Computed values

rhombohedral NbTiC (R3m, #160), Si<sub>C</sub> (site 2 of 2), 1 of 8 replaced; mBEEF (remark: doubtful: it includes the strain energy of another functional's geometry); substitutional energy 3.11 eV
trigonal In<sub>3</sub>Pd<sub>2</sub> (P-3m1, #164), Pb<sub>In</sub> (6-fold site), 1 of 18 replaced; r2SCAN+SOC; electronic DOS in a window of about ±0.4 eV centered on the Fermi energy 0.277 states/eV per atom
PtSrAs, (11-20)-oriented slab, slab thickness of about 11 Å, indexed in the ordered cell, Sr atoms nearest the surface replaced with Na; HISS+SOC; computed E<sub>gap</sub> 0.00 eV
monoclinic FeY<sub>2</sub>C<sub>2</sub> (C2/m, #12); r2SCAN; smallest interatomic separation 1.870 Å
cubic Al<sub>2</sub>Y<sub>6</sub>C (Fm-3m, #225), (111) surface, 22.1 Å thin film; HISS; electronic DOS in a window of about ±0.2 eV centered on the Fermi energy 0.578 states/eV per atom
Hf2SSe3 (Pmn21), sheet, 2 layers; mTASK; hole effective mass (harmonic mean over directions) 0.235 mₑ
Pt<sub>2</sub>Tl<sub>2</sub>O<sub>7</sub> pyrochlore, Pb<sub>Tl</sub>, 1 of 8 replaced; TM (remark: doubtful: it includes the strain energy of another functional's geometry); substitutional energy -0.18 eV
tetragonal Pt<sub>2</sub>YLa<sub>2</sub> (P4/mbm, #127); PBEsol; electronic DOS in a window of about ±0.4 eV centered on the Fermi energy 0.931 states/eV per atom
AgNbHf, (100)-oriented slab, thickness ≈ 8 Å; vdW-DF-cx; electronic DOS in a window of about ±0.2 eV centered on the Fermi energy 0.824 states/eV per atom
BiInO3 (Pna21); PBEsol; computed lowest direct band-gap energy E<sub>dir</sub> 2.958 eV
trigonal ZrHf<sub>3</sub>S<sub>2</sub>Se<sub>6</sub> (P3m1, #156), Br<sub>S</sub> (site 1 of 2), 1 of 8 replaced; LDA (remark: doubtful); total spin magnetic moment of the cell 0.232 Bohr magnetons; maximum site-projected spin moment 0.039 Bohr magnetons
hexagonal PbSe (P6<sub>3</sub>/mmc, #194), (10-10) surface, 10.9 Å thin film; HSE12+SOC; computed lowest direct band-gap energy E<sub>dir</sub> 0.551 eV [expt.: bulk PbSe (rocksalt, Fm-3m): smallest direct gap 0.29 eV (300 K)]